{"compound": "W2SeS3", "space_group": "P-6m2", "method": "DFT-HSE06", "calculated smallest valence-to-conduction band separation at the same k-point [eV]": 1.44, "calculated Eg^SOC [eV]": 1.14, "calculated lowest direct bandgap including spin-orbit interaction [eV]": 1.14}
{"compound": "TlPdH2Cl8", "space_group": "P-1", "method": "DFT-HSE06", "calculated smallest valence-to-conduction band separation at the same k-point [eV]": 2.12}
{"compound": "BiNaRb2", "space_group": "P63/mmc", "method": "DFT-HSE06", "calculated smallest valence-to-conduction band separation at the same k-point [eV]": 0.37, "calculated Eg^SOC [eV]": 0.00}
{"compound": "B4O12Sb2Sr", "space_group": "C2/c", "method": "DFT-HSE06", "calculated smallest valence-to-conduction band separation at the same k-point [eV]": 5.70, "calculated Eg^SOC [eV]": 5.44, "calculated lowest direct bandgap including spin-orbit interaction [eV]": 5.70}
{"compound": "F6HgK", "space_group": "P-1", "method": "DFT-HSE06", "calculated smallest valence-to-conduction band separation at the same k-point [eV]": 2.17, "calculated Eg^SOC [eV]": 2.13}
{"compound": "H8MoN2S4", "space_group": "Pnma", "method": "DFT-HSE06", "calculated smallest valence-to-conduction band separation at the same k-point [eV]": 2.29, "calculated Eg^SOC [eV]": 2.29}
{"compound": "Y2MgMnO6", "space_group": "C2/m", "method": "DFT-HSE06", "calculated smallest valence-to-conduction band separation at the same k-point [eV]": 4.33}
{"compound": "F5Mn6O7", "space_group": "C2", "method": "DFT-HSE06", "calculated smallest valence-to-conduction band separation at the same k-point [eV]": 2.49}